First-principles data

crystal & case & functional & mean static permittivity (at fixed strain) & lowest principal static permittivity (at fixed strain) & middle principal static permittivity (at fixed strain) & highest principal static permittivity (at fixed strain) \\
\hline
aluminum and germanium co-doped monoclinic Hf$_{0.5}$Zr$_{0.5}$O$_2$ (P21/c) on 12.5% and 6.25% of cation sites respectively, with 3.12% of O sites vacant for charge compensation & 0 GPa, Hf$_{13}$Zr$_{13}$Al$_4$Ge$_2$O$_{62}$ quasirandom supercell, single configuration & r2SCAN & 18.8 & 16.7 & 19.1 & 20.4 \\